Calculated properties

Crystal; Space group; System; Functional; Remark; Result
SiC; P63mc, hexagonal; N_C at the Si core of the vacancy-type Frank partial, 4H polytype, b = 1/4[0001], ξ along ⟨11-20⟩, faulted (0001) plane, lowest-energy core among those searched, 12.3 Å line length per defect; r²SCAN; not checked against measurements; charge transition level ε(+1/0) at the dislocation core, relative to the bulk VBM 1.33 eV
c-In2O3; -; Vac_In-N_O pair, charge 0, spin 1, on the In site with 6 O at a mean 2.19 Å, about C1 symmetry, nucleus: N with 1 O at 1.24 Å and 2 In at 2.50 to 2.54 Å, part of the defect and with the most spin; HSE; -; "¹⁴N HFC principal value Aii (lowest in magnitude) -11.1 MHz; ¹⁴N HFC principal value Aii (second largest in magnitude) 35.4 MHz; largest-magnitude principal component of the nitrogen-14 hyperfine interaction 41.7 MHz; part of the ¹⁴N hyperfine constant a_iso due to core-electron spin polarization -31.7 MHz"
outward diffusion of C at the Al/Ru-terminated RuAl(110) surface; -; 1.3 C atoms/nm², from its most stable site up to 2.15 Å deep to that on the surface; rev-vdW-DF2 + harmonic transition-state theory; not checked against measurements; "log₁₀(k/s⁻¹) at 200 °C 7.2; log₁₀(k/s⁻¹) at 300 °C 8.2; log₁₀(k/s⁻¹) at 400 °C 9.0"
bulk solid phase of CaF2; Fm-3m; etch reaction CaF2(s) + 2 HNMe2(g) → Ca(NMe2)2(g) + 2 HF(g); rev-vdW-DF2//r2SCAN+rVV10; only r2SCAN+rVV10 has a lab check's verdict; ΔE_overall per atom removed 7.40 eV
calcium- and germanium-codoped wurtzite GaN, with 12.5% and 12.5% of cation sites occupied, respectively; -; fully relaxed, single Ga36Ca6Ge6N48 SQS; r2SCAN+rVV10; -; "cell volume per cation 23.92 Å^3; unit-cell c/a ratio 1.615; mean u parameter 0.3790"
bare W(110); -; "band of the bend of CH bonded to two C and two W (mixed with the C-C stretch of CH bonded to two C and W; one mode per cell) at the reacting site after the step aniline → NHPh* + H* (aniline dissociates at a bond to H), 1.1 nm² cell"; r2SCAN+rVV10; "such values missed their lab check in r2SCAN+rVV10; the product may have lower forms"; harmonic frequency 854 1/cm
the gas-phase protolysis WH3(O)F + H2 → WH4(O) + HF; -; -; collision-limit rate theory on ωB97M-V//ωB97X-D3(BJ); "this method missed its lab check on rates; no saddle was found, and the real rate may be far lower"; "log10 per-collision reaction probability (upper bound, 100 °C, high-pressure limit) -25.1; log10 per-collision reaction probability (upper bound, 200 °C, high-pressure limit) -19.6; log10 per-collision reaction probability (upper bound, 300 °C, high-pressure limit) -16.1; log10 per-collision reaction probability (upper bound, 400 °C, high-pressure limit) -13.6"
the reaction CCHCHCC* → CHCHC* + C2* on Al-terminated D023-ZrAl3(110); -; -; rev-vdW-DF2; not checked against measurements; energy of reaction with all species adsorbed separately 0.45 eV
H2* → 2 H* on Ru(10-15) with 1.8 nm⁻² of preadsorbed 2,4-dimethylpentadienyl; -; 1.69 nm² cell, dmpd: 2,4-dimethylpentadienyl; rev-vdW-DF2; -; "dTS(H–H) of the breaking bond 1.01 Å; magnitude of the imaginary frequency at the transition state in the rigid-slab approximation 243 1/cm; total net Bader charge of the adsorbed species in the TS geometry -0.15 e; zero-point energy correction to the forward activation energy -0.04 eV"
hydroxylated (-111)-oriented monoclinic HfO2 surface with 2.3 × 10¹⁴ terminal and 2.3 × 10¹⁴ bridging OH per cm²; -; "band of the bend of OH bonded to Al and Hf (mixed with the Al-C stretch of CH2 bonded to Al and C; the lower in wavenumber of 2 such; one mode per cell) at the reacting site after the step O-H* + AlEt3 → O-AlEt2* + C2H6, computational cell 1.3 nm² in area"; r2SCAN+rVV10; the product may have lower forms; weight of the assigned motion in the band 43 %
amorphous Ga-Zn mixed oxide with a molar Ga-to-Zn ratio of 5:1; -; Ga atom (bonded to 5 O at 1.87 to 2.14 Å), defect-free, melt-quenched sample 7; HSE06 on r2SCAN geometries; "such values missed their lab check; a learned potential made the glass"; ⁷¹Ga quadrupolar coupling constant C_Q -10.5 MHz
cubic InP; F-43m, cubic; S_P-N_P pair, Cs geometry, charge q = +1; RPBE at r2SCAN's lattice; -; average N–In bond length (4 bonds of the defect N, 64-site supercell, single k-point) 2.264 Å
amorphous In-Ga-Zn oxide (In:Ga:Zn = 1:3:6); -; "Ga atom (neighbours O at 1.82, 1.85 and 1.90 Å; H at 1.64 Å; nearest metal Ga at 3.03 Å; 1.64 Å from the defect) at an O vacancy holding one H (charge -1; as H on metal; the missing O was bonded to 1 Ga and 2 Zn; nearest metals Ga at 1.8 Å, Zn at 1.9 Å, Zn at 2.5 Å, Ga at 2.9 Å and Zn at 3.4 Å)"; LAK ΔSCF on r2SCAN geometries; "not checked against measurements; a learned potential made the glass; it may ionize in a larger cell; metals trap two of the electrons, and in HSE06 such forms are almost never as stable as charge +1; without the cell's charged background, about 0.2 eV higher per unit of positive charge"; core-electron binding energy shift ΔCEBE of Ga 2p from the Ga mean in the defect-free film -0.21 eV
TaAs; I41md, tetragonal; free-standing (001) slab, 1.17 nm thick,, 8-atomic-layer asymmetric slab, ordered N adsorption on the Ta-terminated top side at 8.4 × 10¹⁴ atoms/cm², 300 K, conduction along the high-conductance in-plane <100> axis; RPBE on rescaled r2SCAN geometries; not checked against measurements; "conductance per unit width in the ballistic limit 5.54 G₀/nm; ballistic electrical conductance divided by cross-section area 0.363 ×10¹⁵ S/m²; (G_bal/A)/(G_bal/A)_bulk 8.96; fraction of bulk conductivity at the same constant scattering time 6.49"
amorphous In-Ga oxide (In:Ga = 1:5); -; "Ga atom (bonded to 5 O; 2.48 Å from the defect) at interstitial H (charge +1; as a hydroxyl; nearest metals Ga at 2.5 Å, Ga at 2.6 Å, In at 2.8 Å, Ga at 2.8 Å and Ga at 2.8 Å)"; r²SCAN; "such values missed their lab check; a learned potential made the glass; includes a lasting rearrangement of the glass"; "⁷¹Ga quadrupolar coupling constant C_Q -14.8 MHz; electric field gradient asymmetry parameter 0.77"
alpha-quartz SiO2; P3221, trigonal; Vac_O-C_Si pair, total spin moment of 1 μB in the +1 charge state and 0 μB in the 0 charge state, with a metastable structure in the +1 charge state; r²SCAN; "one charge is never the lowest (negative U); from an extrapolated curve; such values missed their lab check"; reorganization energy in charge state +1, from the optimized geometry of charge state 0 2.99 eV
α-In2Se3-type monolayer of AlInSe3 (Se-Al-Se-In-Se from the bottom); -; polar start, lower cation fourfold and upper cation sixfold coordinated, relaxed; DFT-LDA; "not checked against measurements; another form is lower than the polar one"; "a-axis lattice constant 3.873 Å; thickness between the outermost atomic planes 6.42 Å; zX,mid − (zM1 + zM2)/2 0.294 Å; out-of-plane dipole moment per unit area P_2D (positive upward) -12.71 pC/m; electrostatic potential jump across the slab, top minus bottom vacuum -1.436 V"
TiSi; Pnma, orthorhombic; Zr_Si; r²SCAN; not checked against measurements; heat of solution of zirconium (references: bulk Zr and bulk Si) 3.81 eV
amorphous SiO2 containing one OH for every six silicon atoms (simulated as Si36O75H6); -; reaction Si-OH + HBr → Si-Br + H2O of one molecule with one Si-OH bond, cleavage of one 1.61 Å bond chosen for a low-lying transition state, between an attacked Si bonded to 4 O and a leaving O bonded to 1 H and 1 Si with a bond angle of 125°; rev-vdW-DF2 on r2SCAN+rVV10 geometries; "the same calculation in r2SCAN+rVV10 missed its lab check on reaction energies; the glass is a bond-switching model"; reaction energy E_rxn (w.r.t. the isolated molecule and bare glass, by-product outgassed, negative if downhill) 0.53 eV
wurtzite AlN; -; Si_Al-Ca_Al pair, charge 0, C1 symmetry, local vibrational mode: the only one, mainly a stretch of N-Si; PBEsol at r2SCAN's lattice; may lie within the host's longitudinal optical band; harmonic vibrational frequency 909 1/cm
wurtzite CdS; P63mc; interstitial Ar; r2SCAN+rVV10; -; Bader charge of the Ar atom in charge state 0 -0.09 e
Si2N2O; Cmc21; Cr on Si's site, charge 0, spin 1, about C1 symmetry, nucleus: Cr with 1 O at 1.73 Å and 3 N at 1.82 to 1.84 Å, part of the defect and with the most spin; r2SCAN on HSE06 geometries; "transition-metal guests' couplings missed their lab check; the orbital term is left out, and may be large; in a test radical the isotropic part was over 25% off the all-electron value"; ⁵³Cr dipolar hyperfine coupling A_dip (A∥ = A_iso + 2A_dip) 6.22 MHz
Ti5Si3; P63/mcm; interstitial N, most stable site, N next to 6 Ti; r²SCAN; -; "minimum N-Ti distance 2.16 Å; separation of the nitrogen atom from the closest ideal N-neighboring titanium lattice site 2.26 Å"
amorphous La2Si2O7; -; one triplet O2 molecule, at one cell's lowest site, centred 2.81 Å from the nearest atom of the undisturbed glass, closest contact O to O 2.65 Å; r2SCAN+rVV10; "not checked against measurements; a learned potential made the glass; the search can miss sites where the gas takes an electron or reacts"; "energy of solution from the gas phase (negative if energetically favourable) -0.27 eV; ZPE correction to E_sol 0.03 eV"